Q: What does RPBE//rev-vdW-DF2 give for SiCl$_{3}$* dissociation to SiCl$_{2}$* + Cl* at the (0001) surface of cobalt?
A: The barrier height from the adsorbed reactant to the transition state is 0.13 eV.

Q: What does r²SCAN + Boltzmann transport with a constant mean free path give for ScSn$_{2}$ (I4$_{1}$/amd) (after r2SCAN structural relaxation) (remark: this method missed its lab check; so anisotropic that a polycrystal's value can lie far from the mean)?
A: The weak-field ordinary Hall coefficient at 295 K with the magnetic field along the a axis is -2.16 ×10⁻¹⁰ m³/C, the ordinary part of the weak-field Hall coefficient at 295 K for H//c (R$_{H}$ < 0 if electron-like) is -0.713 ×10⁻¹⁰ m³/C and the directionally averaged low-field Hall coefficient R$_{0}$ at T = 295 K is -1.68 ×10⁻¹⁰ m³/C.

Task: estimate the HSE06 (partly with r²SCAN force constants) + T-matrix and Boltzmann transport result for vanadium incorporated on the gallium sublattice in indium gallium zinc oxide (ZnInGaO$_{4}$) (R3m) (ordered structure, charge state +2, phonon-carrier scattering neglected, directionally averaged) (remark: the same calculation in r2SCAN missed its lab check on dopants that give free carriers; the defect's scattering is probably a little low; the real, disordered material conducts heat much less well).
Answer: lattice thermal conductivity at 300 K for a defect concentration of 1 × 10¹⁷ cm⁻³ 25.4 W/m-K, κ$_{ph}$ (T = 300 K, n$_{def}$ = 1 × 10¹⁸ cm⁻³) 25.4 W/m-K, 300 K lattice thermal conductivity at a defect density of 1E19 cm-3 25.1 W/m-K, lattice heat conductivity for 1 × 10²⁰ defects per cubic centimetre at 300 K 22.7 W/m-K and κ$_{lat}$(300 K) at a defect concentration of 1×10²¹ cm⁻³ 14.8 W/m-K

Task: estimate the LDA result for wurtzite Al$_{0.75}$Sc$_{0.25}$N co-doped with Ca (4.17% of cation sites) and Hf (4.17% of cation sites) (zero stress, single Al$_{32}$Sc$_{12}$Hf$_{2}$Ca$_{2}$N$_{48}$ SQS, monodomain state) (remark: not checked against measurements).
Answer: piezoelectric modulus e$_{33}$ 2.57 C m⁻², piezoelectric modulus e$_{31}$ -0.78 C m⁻², piezoelectric modulus e$_{15}$ -0.32 C m⁻² and e$_{31}$,eff of a substrate-clamped thin film -2.46 C m⁻²

Task: estimate the TASK on r²SCAN geometries result for As-substituted Si$_{3}$Ge (P-4m2, 0.694% of Si atoms replaced, dopant density 2.5×10²⁰ cm⁻³) (ordered alloy, periodic array of neutral dopants, site beside 2 Si and 2 Ge, at the undoped r2SCAN lattice, site symmetry mm2, no spin-orbit coupling) (remark: not checked against measurements; another form is close in energy, and other methods may prefer it).
Answer: doped-to-undoped band velocity ratio at the Fermi surface, corrected for supercell band folding 1, unfolded spectral weight at the Fermi level 98 %, As-derived fraction of the band at the Fermi level E$_{F}$ 1.2 % and projected weight of the undoped band on the atom to be replaced, at the Fermi surface 0.5 %

Q: What does HSE06 on r²SCAN+rVV10 geometries give for wurtzite AlN with 50% Er on the cation sublattice (0 GPa, one Al$_{24}$Er$_{24}$N$_{48}$ quasirandom supercell, spatially uniform +P to −P switching through P6_3/mmc) (remark: 4f levels left out)?
A: The computed electronic band gap (at the transition state) is 2.19 eV.

Q: What does DD-r²SCAN give for iridium incorporated on the silicon sublattice (Ir$_{\mathrm{Si}}$) in 4H-silicon carbide (lowest-energy configuration for each charge state) (remark: not checked against measurements)?
A: The defect relaxation volume in charge state +1 at E$_{F}$ = E$_{VBM}$ is 5.6 Å^3, the relaxation volume in charge state +1 with the Fermi level at the conduction band minimum is 6.0 Å^3, the strain derivative of the defect formation energy, dE_f/dε, for biaxial tension in the (001) plane, q = +1, E$_{F}$ at the VBM is -184 meV/% and the strain coefficient of the formation energy for uniaxial stress along [100], tension positive, charge state q = +1, E$_{F}$ = VBM is -73 meV/%.

Task: estimate the HSE06 on r²SCAN geometries result for a Zn atom (bonded to 5 O at 1.98 to 2.21 Å) in In-Zn-O in the amorphous phase (In:Zn at. ratio 1:5) (pristine, quenched model 1) (remark: such values missed their lab check; a learned potential made the glass; the sign means little, as η is near 1).
Answer: C_Q(⁶⁷Zn) -21.0 MHz

Task: estimate the G0W0@r²SCAN + r²SCAN relaxation energies result for selenium incorporated on the oxygen sublattice (Se$_{\mathrm{O}}$) in B-tantalum pentoxide (C2/c) (8f Wyckoff site, 2 Ta neighbours, mean distance 1.92 Å) (remark: the host's gap is unsure; not converged with the cell's size; not checked against measurements).
Answer: (+2/0) thermodynamic transition level above the valence band edge 2.77 eV

Task: estimate the r²SCAN result for tetragonal (P42/nmc) Hf0.5Zr0.5O2 with Ge on 6.25% of the cation sites (clamped to the polar phase's (001) plane at -2% biaxial strain, in its own lowest orientation, one quasi-random Hf15Zr15Ge2O64 cell) (remark: the same calculation in r2SCAN+rVV10 missed its lab check).
Answer: energy referenced to the polar Pca21 film 6.1 meV per formula unit

Task: estimate the ωB97M-V//ωB97X-D3(BJ) result for the gas-phase dissociative electron attachment e⁻ + Hdmpd → (CH3)2CCHCCH2 + CH3⁻ (parent molecule: 2,4-dimethyl-1,3-pentadiene) (remark: not checked against measurements).
Answer: thermochemical threshold E$_{th}$(0 K) 3.61 eV

Q: What does r²SCAN+rVV10 give for monoclinic (P21/c) ZrO2 with Sb on 6.25% of the cation sites and compensating vacancies on 1.56% of the O sites (stress-free, one quasi-random Zr30Sb2O63 cell) (remark: not checked against measurements)?
A: The computed electronic band gap (counting any defect levels) is 2.29 eV.

Task: estimate the rev-vdW-DF2 result for HCO adsorbed on the Rh (111) facet (remark: this method missed its lab check; some starts fell apart, so it may be short-lived).
Answer: ΔE$_{f}$ (vs. CH$_{4}$(g), H$_{2}$O(g), H$_{2}$(g)) 1.21 eV

Task: estimate the PBEsol ΔSCF on r²SCAN+rVV10 geometries result for a surface Ru atom (bonded to 6 Al and 4 Ru, and to S of the adsorbate; 0.2 Å above the adsorbate-free surface's top heavy atom) beside intact adsorbed thiophene on bare RuAl(110) (coverage 1.00 per nm²) (remark: its lab check passed, but had no case like this; at best metastable, as a reacted form is lower).
Answer: Ru 3d5/2 chemical shift referenced to the substrate's own Ru 3d5/2 line 0.21 eV

Task: estimate the B2GP-PLYP-D3(BJ)//ωB97X-D3(BJ) result for gaseous GaHBr2 (name: dibromohydridogallium) (remark: not checked against measurements).
Answer: adiabatic ionisation potential (AIP) 10.12 eV, E(neutral) − E(anion) with both at the neutral equilibrium geometry 0.19 eV, adiabatic electron affinity EA_ad 1.36 eV and VDE of the anion 2.51 eV

Task: estimate the HSE06 on r²SCAN geometries result for a Zn atom (bonded to 4 O; 3.35 Å from the defect) at an O vacancy (charge +2; the missing O was bonded to 1 Ga and 3 Zn; nearest metals Zn at 2.1 Å, Zn at 2.4 Å, Ga at 2.5 Å, Ga at 2.9 Å and Zn at 3.2 Å) in amorphous In-Ga-Zn oxide (In:Ga:Zn = 1:3:6) (remark: such values missed their lab check; a learned potential made the glass; the structure isn't a minimum in HSE06; includes a lasting rearrangement of the glass).
Answer: C_Q(⁶⁷Zn) 29.6 MHz

Task: estimate the CCSD(T)//ωB97X-D3(BJ) result for the gas-phase dissociative ionization e⁻ + MeN=CH2 → CH3NCH⁺ + H + 2 e⁻ (parent molecule: N-methylmethanimine).
Answer: thermochemical threshold E$_{th}$(0 K) 10.35 eV

Task: estimate the r²SCAN result for V_O near the a-SiO$_{2}$/a-InGaZnO$_{4}$ interface, model 2 (z = 5.7 Å into a-SiO$_{2}$ (z = 0 at interface 2), bonding neighbors: 2 Si) (remark: one site in one model; shallow levels aren't counted).
Answer: most stable charge state over the full E$_{F}$ range of the a-InGaZnO$_{4}$ bandgap 2 e

Task: estimate the r²SCAN-D4//ωB97X-D3(BJ) result for the gas-phase ligand exchange MoOCl4 + SiH2Cl2 → MoH(O)Cl3 + SiHCl3 (remark: not checked against measurements).
Answer: Δ‡H at 298 K (singlet PES, referenced to separated reactants) 70.1 kJ mol⁻¹

Task: estimate the harmonic transition-state theory on RPBE//rev-vdW-DF2 result for the dissociation of SiBrI$_{2}$* into SiI$_{2}$* and Br* on Si-terminated hexagonal MoSi$_{2}$(10-11) (remark: the surface itself rearranges).
Answer: lg(k$_{fwd}$/s⁻¹) at 200 °C 9.6, lg(k$_{fwd}$/s⁻¹) at 300 °C 10.2, lg(k$_{fwd}$/s⁻¹) at 400 °C 10.6 and log10 of the reverse reaction rate per site in s⁻¹ at unit coverages and 300 °C 4.0

Task: estimate the transition-state theory on rev-vdW-DF2//r²SCAN+rVV10 result for the reaction N-H* + Si2Cl6 → N-SiCl3* + SiHCl3 on amorphous Si3N4 with 4.3 NH2 and 4.3 NH per nm² (1.16 nm² cell, gas at 10 Pa) (remark: this method missed its lab check on sticking probabilities; a higher saddle may lie on the way; includes a surface proton's move; its edge-sharing tetrahedra may be unusually reactive; one patch of a glass that a learned potential made; the slab has a lower form; with estimated vibrations).
Answer: log10(net TOF / s⁻¹) at 150 °C, without competing reactions 2.0, log10(net TOF / s⁻¹) at 250 °C, without competing reactions 1.3, log10(net TOF / s⁻¹) at 350 °C, without competing reactions 0.8 and log10(net TOF / s⁻¹) at 450 °C, without competing reactions 0.4

Q: What does r²SCAN with semicore states give for an O atom (bonded to 2 In and 2 Zn at 2.00 to 2.23 Å) in a-In–Ga–Zn–O with cation ratio In:Ga:Zn = 2:1:2 (pristine, quenched model 4) (remark: such values missed their lab check; a learned potential made the glass)?
A: The ¹⁷O C_Q is 4.44 MHz.

Q: What does scalar-relativistic CCSD(T) give for the isolated neutral Cu–Pd diatomic system (collision: head-on, energy: CM frame, electronic state: lowest found) (remark: not checked against measurements)?
A: The closest-approach distance at 10 eV is 1.533 Å and the closest-approach distance at 100 eV is 1.064 Å.

Task: estimate the rev-vdW-DF2 result for the reaction Ru(CH2CHCHCH2)(PhEt)* → Ru(CH2CHCHCH2)* + PhEt* on Ru(0001) precovered with 10.1 H per nm² (1.59 nm² cell, PhEt: ethylbenzene) (remark: the barrier may be far too high, as the path may not begin at the reactant's lowest pose; the search may have missed a lower arrangement of the layer).
Answer: TS Ru···C distance (bond cleavage) 2.46 Å, magnitude of the imaginary vibrational wavenumber at the saddle point, slab kept rigid 168 cm⁻¹, Q$_{ads}$^TS (Bader, net) -0.19 e and zero-point energy contribution to the forward activation barrier -0.04 eV